Calculated properties

[PBEsol] Ti on the W site at the coincidence interface between tetragonal WSi₂(110) and N-terminated TiN(111), one solute atom per 0.71 nm², matched at 4:9 surface cells, rotated by 0.2°, TiN strained by 1.2% and 0.4% (remark: not checked against measurements; an idealized interface, with no sites tried inside the TiN): solute segregation energy to the energetically preferred site from a substitutional site in bulk WSi₂ (negative if bound) = -2.01 eV
[r2SCAN] sulfur substituted for silicon at the (114)[1-10] symmetrical tilt grain boundary in C11b-structured WSi₂, one solute atom per 0.82 nm² (remark: not checked against measurements): solute segregation energy to the energetically preferred site from a substitutional site in bulk WSi₂ (negative if bound) = -1.49 eV